First-principles data

## bcc vanadium metal, substitutional Co, site fraction 1/32
DFT-HSE06 results
N(E) within ~0.4 eV of E_F: 1.141 states/eV per atom

## wurtzite indium monophosphide, Sb-for-In substitution, site fraction 1/24
RS-DDH results
calculated gap between the highest occupied and lowest unoccupied levels: 0.733 eV

## tetragonal Nb-Pd compound NbPd2 (110) (space group I4/mmm, tetragonal), 11.8 Å thin film
SCAN+rVV10 results
N(E) within ~0.2 eV of E_F: 0.612 states/eV per atom

## monoclinic thallium indium titanium fluoride (TlInTiF6) (space group Cm, monoclinic), (010) face, 6.0 Å thin film
r2SCAN+rVV10+SOC results
remark: doubtful: it includes the strain energy of another functional's geometry
surface energy σ: 0.22 J/m²

## orthorhombic Sc8Si4CN (space group Cmmm, orthorhombic)
MACE-MPA-0 (machine-learned potential) results
formation enthalpy: -0.87 eV per atom

## rhombohedral tantalum nickel silicide (TaNiSi) (space group R-3m, rhombohedral), Ge-for-Si substitution, site fraction 1/8
DFT-HSE06 results
N(E) within ~0.4 eV of E_F: 0.378 states/eV per atom

## trigonal gold bismuth antimonide (Au3Bi5Sb) (space group P31m, trigonal), neutral Bi vacancy (12-fold site), 27-atom supercell, elemental reference states
DFT-PBEsol results
formation energy: 0.73 eV

## FeCo6Ni5 (space group Immm), (001) surface, 15.5 Å film
PET-OMat-S (machine-learned potential) results
surface energy σ: 2.46 J/m²

## SnGeO3 (space group R-3), sheet, 2 layers
DFT-HSE06 results
calculated electronic band gap: 3.28 eV

## Al6PAs5 (space group Cm), (010) surface, 18.0 Å film
r2SCAN+D3(BJ) results
ionisation energy: 5.69 eV

## hexagonal strontium palladium copper boride (SrPd3CuB) (space group P6/mmm, hexagonal), Ag-for-Pd substitution, site fraction 1/18
DFT-r2SCAN results
N(E) within ~0.4 eV of E_F: 0.306 states/eV per atom

## cubic aluminum sulfide (Al5S8) (space group F-43m, cubic), (001) face, 9.8 Å thin film
DFT-r2SCAN results
surface energy σ: 0.17 J/m²